Simulation summary

- a-InGaZnO₄, In atom (bonded to 5 O; 3.64 Å from the defect) at interstitial H (charge -1; as a hydroxyl; nearest metals In at 2.5 Å, Ga at 2.6 Å, Ga at 2.7 Å, In at 2.8 Å and Ga at 2.9 Å): DFT-r2SCAN (remark: such values missed their lab check, which had only other elements; a learned potential made the glass; metals trap two of the electrons, and in HSE06 such forms are almost never as stable as charge +1) C_Q(¹¹⁵In) 128 MHz, quadrupolar asymmetry parameter ηQ 0.65